Simulation summary

LiBi4S7 (P1), (11-1) surface / r2SCAN+rVV10 / E_surf: 0.38 J/m2
Th₂CAs (P6₃/mmc, No. 194), (101̄1) surface / r2SCAN+rVV10 / E_surf: 1.33 J/m2
SmAlO3 (Pnma), (121) surface / r²SCAN / E_surf: 1.63 J/m2
Pb2CdS2F2 (P42/nmc), (104) surface / r²SCAN / E_surf: 0.38 J/m2
GaZr₂Si₃ (Pmma, No. 51), (102) surface / r²SCAN / E_surf: 1.58 J/m2
Ta4RePt2 (I4/mmm), (001) surface / GGA-PBEsol / E_surf: 2.25 J/m2
Pr3Tm2Ru2 (C2/c), (111) surface / r²SCAN / E_surf: 0.91 J/m2
Sc₂Si₃ (Cmcm, No. 63), (101) surface / r²SCAN / E_surf: 0.95 J/m2
half-Heusler MgLiAs, (331) surface / r²SCAN / E_surf: 0.73 J/m2
ReErHoB₆ (Pbam, No. 55), (310) surface / r2SCAN+rVV10 / E_surf: 3.02 J/m2
GaMg₁₁Se₈S₄ (P1, No. 1), (001) surface / r²SCAN / E_surf: 0.55 J/m2
Sn₄SbTe₂ (R3m, No. 160), (0001) surface / r²SCAN / E_surf: 0.30 J/m2
BiCaO₂Cl (I4mm, No. 107), (001) surface / r2SCAN+rVV10 (remark: may be polar) / E_surf: 0.85 J/m2
AgCu₄Tb (F4̄3m, No. 216), (311) surface / r²SCAN / E_surf: 1.51 J/m2
Pt₃Ni₂Mn (P4/mmm, No. 123), (100) surface / r²SCAN / E_surf: 2.20 J/m2
Pt₇Ge (I4̄2m, No. 121), (100) surface / r²SCAN / E_surf: 1.62 J/m2